Formula & Symmetry & Theory & Result \\
\hline
monoclinic Fe$_2$SnSb$_2$ & C2/c, no. 15 & r2SCAN & avg. Bader charge (Fe) 0.10 e; avg. Bader charge (Sn) 0.17 e; avg. Bader charge (Sb) -0.19 e \\
rhombohedral ZnPtF$_6$ & R$\bar{3}$, no. 148 & GW (G0W0@r2SCAN) & calculated direct gap E$_g$^dir 5.71 eV; quasiparticle residue at the top of the valence band 0.77; renormalisation factor Z at the conduction-band minimum 0.79; calculated E$_g$^SOC 5.58 eV; calculated lowest direct energy gap with spin–orbit effects 5.61 eV \\